Simulation summary

* Zn2Cl3Br [Pmm2]: LDA (remark: doubtful) hole effective mass m_h* harmonically averaged over directions 1.253 mₑ
* Al7P5Sb2 [R3m]: r2SCAN hole effective mass m_h* harmonically averaged over directions 0.285 mₑ
* Li2LuBiTe4 [P2/m]: rMS-RPBEl hole effective mass m_h* harmonically averaged over directions 0.278 mₑ
* Cs2Li2Cd2Te3Se [C2]: r2SCAN hole effective mass m_h* harmonically averaged over directions 0.635 mₑ, highest zone-center phonon frequency of the computed cell 303.4 cm-1, energy of mixing ΔE_mix (reference states: CsLiCdTe2 and CsLiCdSe2, both in space group I-4m2) 7.066 meV/atom
* In2Te5(I): BEEF-vdW hole effective mass m_h* harmonically averaged over directions 1.018 mₑ
* FrInSe2 [R-3m]: PBEsol hole effective mass m_h* harmonically averaged over directions 0.550 mₑ, G_H 17.35 GPa, modulus of elasticity (Hill average) 45.23 GPa, elastic tensor component C11 57.89 GPa, elastic tensor component C12 29.06 GPa
* Na2TlBiIBr5 [P1]: r2SCAN hole effective mass m_h* harmonically averaged over directions 0.971 mₑ, highest zone-center phonon frequency of the computed cell 157.8 cm-1, energy of mixing ΔE_mix (reference states: Na2TlBiI6 and Na2TlBiBr6, both in space group R3) 6.439 meV/atom
* CuAl5O8 [F-43m]: HSE06 (remark: doubtful) hole effective mass m_h* harmonically averaged over directions 5.876 mₑ
* NaAlSnTe2Se2 [C2]: LDA hole effective mass m_h* harmonically averaged over directions 0.365 mₑ, energy of mixing ΔE_mix (reference states: NaAlSnSe4 and NaAlSnTe4, both in space group I-4) -2.801 meV/atom
* BaBi2S3O3 [Cm]: TASK (remark: doubtful) hole effective mass m_h* harmonically averaged over directions 2.163 mₑ
* KAsTe2 [R3m]: PBEsol hole effective mass m_h* harmonically averaged over directions 0.731 mₑ, G_H 17.97 GPa, modulus of elasticity (Hill average) 45.50 GPa, elastic tensor component C11 57.55 GPa, elastic tensor component C12 20.19 GPa
* Cs2MoOBr5 [I4mm]: AM05 hole effective mass m_h* harmonically averaged over directions 2.311 mₑ, maximum site-projected spin moment 0.829 μB
* Cu2TeI6 [R-3]: rVV10 (remark: doubtful) hole effective mass m_h* harmonically averaged over directions 0.484 mₑ
* Mg2Zn4S2Te3Se [C2]: LDA hole effective mass m_h* harmonically averaged over directions 0.292 mₑ, energy of mixing ΔE_mix (reference states: MgZn2SSe2 and MgZn2STe2, both in space group Imm2) -1.09 meV/atom
* CaCu2Se2 [P-3m1]: r2SCAN hole effective mass m_h* harmonically averaged over directions 0.331 mₑ
* Mg2CdZn3Te6 [P3m1]: optB86b-vdW hole effective mass m_h* harmonically averaged over directions 0.317 mₑ
* KRbIn2As2O [Cm]: TASK (remark: doubtful) hole effective mass m_h* harmonically averaged over directions 0.657 mₑ
* Ba4Te3O [Pm-3m]: rMS-RPBEl hole effective mass m_h* harmonically averaged over directions 1.433 mₑ
* BaSrI2Br2 [Pmn21]: PBEsol hole effective mass m_h* harmonically averaged over directions 0.786 mₑ, G_H 13.52 GPa, modulus of elasticity (Hill average) 35.33 GPa, highest zone-center phonon frequency of the computed cell 130.6 cm-1, energy of mixing ΔE_mix (reference states: BaIBr and SrIBr, both in space group Pnma) 4.906 meV/atom, ν_VRH 0.306
* KBaAs [P63/mmc]: PBEsol hole effective mass m_h* harmonically averaged over directions 0.183 mₑ, G_H 16.97 GPa, modulus of elasticity (Hill average) 42.56 GPa, elastic tensor component C11 52.31 GPa, elastic tensor component C12 28.87 GPa
* GdGeO [C2/m]: PBEsol (remark: doubtful) hole effective mass m_h* harmonically averaged over directions 0.183 mₑ
* Mg4As2O [I4/mmm]: LDA (remark: doubtful) hole effective mass m_h* harmonically averaged over directions 0.354 mₑ
* Lu2MoO6 [I-42m]: r2SCAN+rVV10 (remark: doubtful) hole effective mass m_h* harmonically averaged over directions 2.107 mₑ
* RbIF6 [R-3m]: optB88-vdW hole effective mass m_h* harmonically averaged over directions 2.728 mₑ, elastic tensor component C11 57.03 GPa, elastic tensor component C12 22.68 GPa, elastic tensor component C13 7.40 GPa, elastic tensor component C33 43.29 GPa